First-principles data

With HSE06@PBE, we obtain for the (10-10) 4H-SiC surface in #186 (10.7 Å film, hydrogen-capped) an ionisation energy of 5.59 eV.
With r2SCAN meta-GGA, we obtain for In12P6As3Bi2Sb in P1 (remark: doubtful: it includes the strain energy of another functional's geometry) an enthalpy of mixing ΔH_mix from the Cm end members In4P2AsSb and In4P2AsBi of 0.368 meV/atom.
Calculations on the (0001) surface of D019 Fe3Ga in P63/mmc (8.2 Å film) with SevenNet-l3i5 (machine-learned potential) yield a surface energy γ of 1.51 J/m2.
Calculations on a slab cut parallel to the (010) plane of AgCa2Si (about 8 Å thick (on the ordered crystal's own axes)) with DFT-LDA yield a work function of 3.12 eV.
With RPBE, we obtain for substitutional O on the N site (ON) (site 2 of 4) in monoclinic ZrHf5N6 in #10 (1 in 12) (remark: doubtful: it includes the strain energy of another functional's geometry) an energy of substitution of -0.67 eV.
With MACE-MPA-0 (machine-learned potential), we obtain for GaAl5 in C2/m an atomic volume of 16.7 Å^3/atom.
With PET-MAD-S 1.6 (machine-learned potential), we obtain for monoclinic Nb4As3N in #5 (remark: doubtful: the cell and its end members may not have kept one structure) an enthalpy of mixing ΔH_mix from the I41md end members NbN and NbAs of 293.0 meV/atom.
With r2SCAN meta-GGA, we obtain for a neutral Hf antisite on the Ti site (HfTi) (site 1 of 2) in monoclinic Ti2ZrHfO8 in #3 (36-atom cell) a calculated width of the largest electronic gap close to E_F of 3.349 eV and a calculated energy gap between occupied and unoccupied states of 3.349 eV.